Calculated properties

| Compound | Theory | Result |
|---|---|---|
| chemisorbed O on 1 ML Tc/Pt(111) strained by +2% | the mean of r2SCAN and BEEF-vdW | oxygen adsorption energy (θ = 1/4 ML) -3.99 eV; differential O adsorption energy from 1/4 to 1/2 ML -3.49 eV; differential O chemisorption energy (1/2 → 1 ML) -3.07 eV; work-function change Δφ at 1/4 monolayer -0.11 eV; wavenumber of the perpendicular mode of adsorbed O at 1/4 ML 439 cm-1; energy of interchanging the first and second layers of the O-covered surface 0.59 eV atom⁻¹ |
| oxygen on a monolayer of Tc on Ir on Tc(0001) at +7% strain | the mean of r2SCAN and BEEF-vdW | oxygen adsorption energy (θ = 1/4 ML) -4.11 eV; work-function change Δφ at 1/4 monolayer 0.15 eV; energy of interchanging the first and second layers of the O-covered surface 0.66 eV atom⁻¹ |
| O/Re(0001) at -2% strain | HSE06 (our DFT code, free layers: 2, k points: 12, layers: 4) | oxygen adsorption energy (θ = 1/4 ML) -3.58 eV; differential O adsorption energy from 1/4 to 1/2 ML -3.42 eV; work-function change Δφ at 1/4 monolayer 0.01 eV |
| chemisorbed O on 1 ML Co/Ni(111) strained by +3% | the mean of r2SCAN and BEEF-vdW | oxygen adsorption energy (θ = 1/4 ML) -2.82 eV; differential O adsorption energy from 1/4 to 1/2 ML -1.86 eV; differential O chemisorption energy (1/2 → 1 ML) -1.32 eV; work-function change Δφ at 1/4 monolayer 0.49 eV; wavenumber of the perpendicular mode of adsorbed O at 1/4 ML 457 cm-1; energy of interchanging the first and second layers of the O-covered surface 0.051 eV atom⁻¹ |
| oxygen on a monolayer of Hf on Nb on Hf(0001) | HSE06 (our DFT code, free layers: 2, k points: 12, layers: 4) | oxygen adsorption energy (θ = 1/4 ML) -6.50 eV |
| O/Ti(0001) at -3% strain | r2SCAN (our DFT code, free layers: 2, k points: 12, layers: 4) | oxygen adsorption energy (θ = 1/4 ML) -6.34 eV; work-function change Δφ at 1/4 monolayer -0.28 eV |
| oxygen on Rh(111) at +1.5% strain | BEEF-vdW (VASP) | oxygen adsorption energy (θ = 1/4 ML) -1.70 eV |
| O/Ir/Ir/Rh(111) at -3.7% strain | r2SCAN (VASP, free layers: 2, k points: 20, layers: 4) | oxygen adsorption energy (θ = 1/4 ML) -1.52 eV |
| O adsorbed on the Al/Mo/Al(111) sandwich structure | r2SCAN (VASP, free layers: 3, k points: 16, layers: 7) | oxygen adsorption energy (θ = 1/4 ML) -4.35 eV; differential O adsorption energy from 1/4 to 1/2 ML -4.60 eV; differential O chemisorption energy (1/2 → 1 ML) -5.42 eV |
| oxygen adlayer on a Re(0001) slab at -1% strain with the second metal layer replaced by Ru | r2SCAN (our DFT code, four layers) | oxygen adsorption energy (θ = 1/4 ML) -3.74 eV; wavenumber of the perpendicular mode of adsorbed O at 1/4 ML 541 cm-1 |
| oxygen adlayer on an Os(0001) slab at +4% strain with the second metal layer replaced by Ir | r2SCAN (VASP, free layers: 2, k points: 12, layers: 4, spin orbit: False) | oxygen adsorption energy (θ = 1/4 ML) -3.21 eV; wavenumber of the perpendicular mode of adsorbed O at 1/4 ML 474 cm-1 |
| oxygen adlayer on a Hf(0001) slab at +2% strain with the second metal layer replaced by Zr | the mean of r2SCAN and BEEF-vdW | oxygen adsorption energy (θ = 1/4 ML) -6.36 eV; work-function change Δφ at 1/4 monolayer -0.25 eV; energy of interchanging the first and second layers of the O-covered surface 0.033 eV atom⁻¹ |
| chemisorbed O on 1 ML Rh/Os(0001) strained by +3% | BEEF-vdW (VASP, free layers: 3, k points: 12, layers: 6) | oxygen adsorption energy (θ = 1/4 ML) -1.82 eV; work-function change Δφ at 1/4 monolayer 0.49 eV |
| chemisorbed O on 1 ML Al/Ir(111) strained by +4% | r2SCAN (VASP, cutoff ev: 600, free layers: 3, k points: 12, layers: 6, spin orbit: False) | oxygen adsorption energy (θ = 1/4 ML) -5.09 eV; wavenumber of the perpendicular mode of adsorbed O at 1/4 ML 476 cm-1 |
| O on the Re(0001)-supported Tc monolayer with an interlayer of Ir | HSE06 (VASP, free layers: 2, layers: 4) | oxygen adsorption energy (θ = 1/4 ML) -4.05 eV; work-function change Δφ at 1/4 monolayer -0.07 eV |
| chemisorbed O on 1 ML Ru/Ir(111) strained by +8% | r2SCAN (VASP) | oxygen adsorption energy (θ = 1/4 ML) -3.34 eV; differential O adsorption energy from 1/4 to 1/2 ML -2.58 eV |